LDA run on Hg5SSe3Te (space group R3m) finished: ΔHf = -0.22 eV atom⁻¹
r2SCAN run on NaLi3Be2Te4 (space group Cm) finished: ΔHf = -0.81 eV atom⁻¹
AM05 run on MgNbPt2 (space group P4/mmm) finished: ΔHf = -0.72 eV atom⁻¹
mBEEF run on AgCoSn4 (space group P4/mmm) finished: ΔHf = -0.03 eV atom⁻¹
optB88-vdW run on ScTiAg4Al2 (space group P4/mmm) finished: ΔHf = -0.23 eV atom⁻¹
LDA run on TlInSeBr6 (space group I-4) finished: ΔHf = -0.71 eV atom⁻¹
HSE06 run on AlCuTi (space group Imma) finished: ΔHf = -0.37 eV atom⁻¹
PET-OMAD-S (machine-learned potential) run on CdSc4Sn4Zn3 (space group Imm2) finished: ΔHf = -0.45 eV atom⁻¹
SOGGA11 run on Ni5PdSn2 (space group I4/mmm) finished: ΔHf = -0.30 eV atom⁻¹
PBEsol run on Br2Cs2F4Te (space group I4/mmm) finished: ΔHf = -2.08 eV atom⁻¹
PBEsol run on NaGeP (space group P3m1) finished: ΔHf = -0.28 eV atom⁻¹
PET-OMAD-S (machine-learned potential) run on CCuV2 (space group R3m) finished: ΔHf = -0.28 eV atom⁻¹
SevenNet-l3i5 (machine-learned potential) run on Lu3NbO7 (space group Cmcm) finished: ΔHf = -3.30 eV atom⁻¹
PBEsol run on Ta2MoCo (space group P4/mmm) finished: ΔHf = -0.15 eV atom⁻¹
r2SCAN+D3(BJ)+SOC run on Al2As3In2Sb (space group Cm) finished: ΔHf = -0.40 eV atom⁻¹
PET-OMat-S (machine-learned potential) run on HfTiC (space group Fmmm) finished: ΔHf = -0.25 eV atom⁻¹
RPA@r2SCAN run on IrRh3 (space group P-6m2) finished: ΔHf = 0.03 eV atom⁻¹
r2SCAN+rVV10 run on Cl6LiMn (space group C2/m) finished: ΔHf = -1.21 eV atom⁻¹
r2SCAN+rVV10 run on BaCu2Si (space group R-3m) finished: ΔHf = -0.29 eV atom⁻¹
PBEsol run on ReTi2 (space group P-3m1) finished: ΔHf = -0.31 eV atom⁻¹
TM run on BaPtZn2 (space group R-3m) finished: ΔHf = -0.42 eV atom⁻¹
PBEsol run on BGa2InN4 (space group R3m) (remark: doubtful: two programs disagree under PBEsol) finished: ΔHf = -0.24 eV atom⁻¹
rSCAN run on ZrPbO4 (space group I-4m2) (remark: doubtful: it includes the strain energy of another functional's geometry) finished: ΔHf = -2.32 eV atom⁻¹
r2SCAN+SOC run on Al5As3In2N4 (space group Cm) (remark: doubtful: it includes the strain energy of another functional's geometry) finished: ΔHf = -0.64 eV atom⁻¹